{"formula": "amorphous phase of In-Ga-Zn-O with 1:3:6 cation stoichiometry", "case": "O atom (neighbours Ga at 1.82 Å (which has 4 O), Zn at 1.93 Å (4 O), Zn at 1.93 Å (5 O)), quenched structure 6, no defects, broadening of 1 eV, energy axis shifted so the ZnO peak matches experiment", "xc": "r2SCAN with half a core hole", "remark": "not checked against measurements; a learned potential made the glass", "cross section at the 1st of 4 maxima in the O K-edge NEXAFS spectrum [Mb]": 1.16, "O K-edge XANES peak height (absolute cross section, 2nd of 4 peaks) [Mb]": 0.72, "σ_abs at the 3rd of 4 O K-edge peaks [Mb]": 0.59, "σ_abs at the 4th of 4 O K-edge maxima [Mb]": 0.47}
{"formula": "amorphous Ga-Zn-O with Ga:Zn = 1:2", "case": "O atom (neighbours Ga at 1.86 Å (which has 4 O), Zn at 1.93 Å (4 O), Zn at 1.95 Å (4 O)), quenched structure 4, no defects, broadening of 1 eV, energy axis shifted so the ZnO peak matches experiment", "xc": "r2SCAN with a full core hole", "remark": "not checked against measurements; a learned potential made the glass", "cross section at the 1st of 3 maxima in the O K-edge NEXAFS spectrum [Mb]": 1.10, "O K-edge XANES peak height (absolute cross section, 2nd of 3 peaks) [Mb]": 0.84, "σ_abs at the 3rd of 3 O K-edge peaks [Mb]": 0.39}
{"formula": "amorphous Ga2O3", "case": "O atom (neighbours Ga at 1.91 Å (which has 5 O), Ga at 1.93 Å (5 O), Ga at 1.94 Å (5 O)), defect-free, quenched sample 5, 1 eV broadening, energy scale calibrated to ZnO's measured peak", "xc": "r2SCAN with half a core hole", "remark": "not checked against measurements; a learned potential made the glass", "cross section at the 1st of 5 maxima in the O K-edge NEXAFS spectrum [Mb]": 1.09, "O K-edge XANES peak height (absolute cross section, 2nd of 5 peaks) [Mb]": 1.08, "σ_abs at the 3rd of 5 O K-edge peaks [Mb]": 0.77, "σ_abs at the 4th of 5 O K-edge maxima [Mb]": 0.67, "σ_abs at the 5th of 5 O K-edge maxima [Mb]": 0.59}
{"formula": "amorphous Ga-Zn-O with Ga:Zn = 5:1", "case": "O atom (neighbours Ga at 1.82 Å (which has 4 O), Ga at 1.85 Å (4 O), Ga at 1.95 Å (5 O)), quenched structure 1, no defects, broadening of 1 eV, energy axis shifted so the ZnO peak matches experiment", "xc": "r2SCAN with half a core hole", "remark": "not checked against measurements; a learned potential made the glass", "cross section at the 1st of 3 maxima in the O K-edge NEXAFS spectrum [Mb]": 1.23, "O K-edge XANES peak height (absolute cross section, 2nd of 3 peaks) [Mb]": 1.10, "σ_abs at the 3rd of 3 O K-edge peaks [Mb]": 0.93}
{"formula": "amorphous phase of In-Ga-Zn-O with 4:2:3 cation stoichiometry", "case": "O atom (of a hydroxyl; neighbours Zn at 1.98 Å (which has 4 O), In at 2.17 Å (5 O), In at 2.58 Å (5 O); H at 0.982 Å; 0.98 Å from the defect) at interstitial H (charge +1; as a hydroxyl; nearest metals Zn at 2.5 Å, In at 2.6 Å, In at 2.9 Å, In at 3.1 Å and Ga at 3.2 Å), smeared by 1 eV, energy axis anchored to the peak position measured for ZnO", "xc": "r2SCAN with half a core hole", "remark": "not checked against measurements; a learned potential made the glass", "O K-edge XANES peak cross-section (only peak) [Mb]": 1.59}
{"formula": "amorphous phase of In-Ga-Zn-O with 1:1:2 cation stoichiometry", "case": "O atom (neighbours Ga at 1.85 Å (which has 4 O), Ga at 1.87 Å (4 O), Zn at 1.90 Å (4 O)), quenched structure 7, no defects, broadening of 1 eV, energy axis shifted so the ZnO peak matches experiment", "xc": "LAK with a full core hole on r2SCAN geometries", "remark": "not checked against measurements; a learned potential made the glass", "cross section at the 1st of 3 maxima in the O K-edge NEXAFS spectrum [Mb]": 1.18, "O K-edge XANES peak height (absolute cross section, 2nd of 3 peaks) [Mb]": 0.49, "σ_abs at the 3rd of 3 O K-edge peaks [Mb]": 0.33}
{"formula": "amorphous In-Zn oxide (In:Zn = 1:2)", "case": "O atom (neighbours Zn at 1.88 Å (which has 3 O), Zn at 1.99 Å (4 O), Zn at 2.14 Å (4 O), In at 2.20 Å (6 O); 3.05 Å from the defect) at an O vacancy (charge +2; the missing O was bonded to 4 Zn; nearest metals Zn at 2.0 Å, Zn at 2.1 Å, Zn at 2.3 Å, Zn at 2.5 Å and Zn at 3.5 Å), 1 eV broadening, energy scale calibrated to ZnO's measured peak", "xc": "r2SCAN with half a core hole", "remark": "not checked against measurements; a learned potential made the glass; includes a lasting rearrangement of the glass", "cross section at the 1st of 3 maxima in the O K-edge NEXAFS spectrum [Mb]": 1.17, "O K-edge XANES peak height (absolute cross section, 2nd of 3 peaks) [Mb]": 0.95, "σ_abs at the 3rd of 3 O K-edge peaks [Mb]": 0.41}
{"formula": "amorphous InGaZnO4 (cooled at 270 K/ps)", "case": "O atom (neighbours In at 2.05 Å (which has 5 O), In at 2.08 Å (6 O), In at 2.12 Å (6 O); 3.73 Å from the defect) at an O vacancy (charge 0; the missing O was bonded to 2 In and 1 Ga; nearest metals Ga at 1.1 Å, In at 2.0 Å, In at 3.0 Å, Zn at 3.2 Å and In at 3.6 Å), 1 eV broadening, energy scale calibrated to ZnO's measured peak", "xc": "LAK with a full core hole on r2SCAN geometries", "remark": "not checked against measurements; a learned potential made the glass; includes a lasting rearrangement of the glass", "cross section at the 1st of 4 maxima in the O K-edge NEXAFS spectrum [Mb]": 0.95, "O K-edge XANES peak height (absolute cross section, 2nd of 4 peaks) [Mb]": 0.76, "σ_abs at the 3rd of 4 O K-edge peaks [Mb]": 0.66, "σ_abs at the 4th of 4 O K-edge maxima [Mb]": 0.38}
{"formula": "amorphous Ga-Zn oxide (Ga:Zn = 2:1)", "case": "O atom (neighbours Ga at 1.94 Å (which has 4 O), Ga at 1.96 Å (4 O), Ga at 1.99 Å (4 O)), defect-free, quenched sample 3, 1 eV broadening, energy scale calibrated to ZnO's measured peak", "xc": "LAK with a full core hole on r2SCAN geometries", "remark": "not checked against measurements; a learned potential made the glass", "cross section at the 1st of 2 maxima in the O K-edge NEXAFS spectrum [Mb]": 1.58, "O K-edge XANES peak height (absolute cross section, 2nd of 2 peaks) [Mb]": 0.80}
{"formula": "amorphous phase of In-Ga-Zn-O with 2:1:2 cation stoichiometry", "case": "O atom (neighbours Zn at 2.01 Å (which has 4 O), In at 2.03 Å (4 O), In at 2.10 Å (5 O)), quenched structure 6, no defects, broadening of 1 eV, energy axis shifted so the ZnO peak matches experiment", "xc": "r2SCAN with half a core hole", "remark": "not checked against measurements; a learned potential made the glass", "cross section at the 1st of 5 maxima in the O K-edge NEXAFS spectrum [Mb]": 1.01, "O K-edge XANES peak height (absolute cross section, 2nd of 5 peaks) [Mb]": 0.77, "σ_abs at the 3rd of 5 O K-edge peaks [Mb]": 0.95, "σ_abs at the 4th of 5 O K-edge maxima [Mb]": 0.52, "σ_abs at the 5th of 5 O K-edge maxima [Mb]": 0.53}
{"formula": "amorphous Ga-Zn-O with Ga:Zn = 1:1", "case": "O atom (neighbours Zn at 1.89 Å (which has 4 O), Zn at 1.91 Å (4 O), Zn at 2.01 Å (4 O), Zn at 2.03 Å (4 O)), quenched structure 3, no defects, broadening of 1 eV, energy axis shifted so the ZnO peak matches experiment", "xc": "r2SCAN with half a core hole", "remark": "not checked against measurements; a learned potential made the glass", "cross section at the 1st of 2 maxima in the O K-edge NEXAFS spectrum [Mb]": 0.65, "O K-edge XANES peak height (absolute cross section, 2nd of 2 peaks) [Mb]": 1.32}
{"formula": "amorphous In-Ga-Zn oxide (In:Ga:Zn = 2:3:1)", "case": "O atom (neighbours Ga at 1.87 Å (which has 5 O), Ga at 1.92 Å (5 O), Ga at 2.06 Å (5 O), Ga at 2.14 Å (5 O)), defect-free, quenched sample 3, 1 eV broadening, energy scale calibrated to ZnO's measured peak", "xc": "r2SCAN with half a core hole", "remark": "not checked against measurements; a learned potential made the glass", "cross section at the 1st of 3 maxima in the O K-edge NEXAFS spectrum [Mb]": 1.09, "O K-edge XANES peak height (absolute cross section, 2nd of 3 peaks) [Mb]": 1.23, "σ_abs at the 3rd of 3 O K-edge peaks [Mb]": 1.20}